First-principles data

formula, space group, functional, cell volume per atom [Å^3/atom]
Y3PSb2, I4/mmm, DFT-r2SCAN, 27.6